Simulation summary

formula & symmetry & system & experiment & functional & computed band gap [eV] \\
\hline
Co$_{2}$FeGa$_{2}$Ir$_{2}$Zn & P-4m2 & - & - & DFT-HSE06 & 0.00 \\
TaTi2S2Se4 & Cm & -1.5% biaxial strain in the (001) plane & - & HSE06+D3(BJ) & 0.00 \\
Cs4MgCdSn2 & C2/m & C2/m order with 33% unlike pairs & - & r2SCANh & 0.84 \\
Al$_{2}$Cu$_{2}$PtRu & Fmm2 & - & - & HSEsol & 0.00 \\
ClHfI$_{3}$ & P6$_{3}$mc & - & - & r2SCAN+D3(BJ) & 3.32 \\
EuCuSF & P4/nmm & +2% uniaxial strain along [001], other dimensions held & - & DFT-PBEsol & 0.00 \\
AuGa$_{6}$La & P4/mmm & - & - & DFT-r2SCAN & 0.00 \\
CrFeV$_{2}$ & Fm-3m & +3% shear deformation between [110] and [001] & - & DFT-HSE06 & 0.00 \\
Hg$_{5}$Se$_{4}$SnTe$_{2}$ & Pmm2 & - & - & DFT-PBEsol & 0.00 \\
CoLiSiZr & F-43m & - & - & DFT-HSE06 & 1.82 \\
La2Rh2PdSn3 & Amm2 & - & - & DFT-PBEsol & 0.00 \\
BaBi$_{2}$Co & Cmcm & (001)-layered antiferromagnetic order & - & DFT-PBEsol & 0.00 \\
CrRuP & Pnma & at 5 GPa & - & LMBJ & 0.33 \\
Ge$_{2}$MoSi$_{6}$W$_{3}$ & Pm & ε = +3% along [010], all other strain components zero & - & DFT (LDA) & 0.00 \\
Nb2O5 & P-1 & at 4 GPa & Nb2O5 (phase not stated): band gap = 3.4 eV (n-type) & GW (G0W0 from HSE06) & 4.52 \\
2H-NbS2 & P63/mmc & - & band gap = 0 eV (2H, a metal, no gap) & DFT (LDA) & 0.00 \\